Task: estimate the LDA result for IrN2 in P21/c (-1.5% uniaxial strain along [100]).
Answer: calculated smallest direct gap 1.004 eV